According to r2SCAN+rVV10, the (110) surface of NbAlC in P4/nmm (11.1 Å film) has a surface energy of 1.5 J/m2.

At the DFT (r2SCAN) level, the (110) surface plane of Sc5Ni4Zn intermetallic in P4/mmm (d_slab = 6.7 Å) shows a surface energy of 1.5 J/m2.